DFT results

When the (100) Pd7InSb2 surface (space group I4/mmm, #139) (6.0 Å thick film) is calculated with PET-MAD-S 1.6 (machine-learned potential), the specific surface energy is 1.2 J/m2.
We ran DFT (LDA) on As_P (next to 3 Al and 1 Ga) in Ga2AlPSb2 (space group P1, #1) (substitution level 1/6) (remark: doubtful: it includes the strain energy of another functional's geometry) and found that its energy of substitution is 0.1 eV.
When a film, in (010) orientation, of Co5Pt6Cu (thickness ≈ 11 Å, indexed as {110} in the underlying tetragonal cell) is calculated with DFT-PBEsol, the net magnetic moment μ is 1.0 μ_B/atom.
We ran DFT-PBEsol on v_Mo^0 in V6MoAl (space group Pm-3, #200) (supercell of 32 atoms) and found that its near-Fermi-level density of states (DOS, window half-width ≈ 0.4 eV) is 1.184 states/eV per atom.
We ran HISS on the (10-10) Zr3Ir2RhGa3 surface (space group P-62m, #189) (12.4 Å thick film) and found that its near-Fermi-level density of states (DOS, window half-width ≈ 0.2 eV) is 0.431 states/eV per atom.
We ran hybrid DFT (HSE06) on the (100) Zr4TaC4 surface (space group I4/m, #87) (7.3 Å thick film) and found that its theoretical band gap is 0.0 eV.
When As_Ge (site 2 of 2) in Ba4Ge2O (space group P21/m, #11) (25% As doping) is calculated with DFT-PBEsol, the near-Fermi-level density of states (DOS, window half-width ≈ 0.4 eV) is 0.423 states/eV per atom.
When Nb4InC2Se (space group P-6m2) is calculated with HSEsol, the near-Fermi-level density of states (DOS, window half-width ≈ 0.2 eV) is 0.322 states/eV per atom.
We ran hybrid DFT (HSE06) on a neutral Na vacancy in NaAlH4 (space group I41/a) (60-atom cell) and found that its theoretical width of the largest electronic gap close to E_F is 5.503 eV, its theoretical gap between the highest occupied and lowest unoccupied levels is 0.000 eV, its net spin magnetisation per cell is 1 μ_B and its highest spin moment of any atom is 0.040 μ_B.
We ran hybrid DFT (HSE06) on the (110) ScZrRuIr surface (space group F-43m, #216) (6.8 Å thick film) and found that its theoretical band gap is 0.0 eV.
We ran SevenNet-0 (machine-learned potential) on the (100) SnPtO4 surface (space group Cmmm, #65) (9.8 Å thick film) and found that its specific surface energy is 0.9 J/m2.
When V_Ni^0 (site 2 of 2) in CoNi4Si10 (space group C2/m, #12) (supercell of 45 atoms) is calculated with DFT (r2SCAN), the average outward breathing displacement of the defect's nearest neighbours is -0.108 Å and the max. displacement of host atoms is 0.142 Å.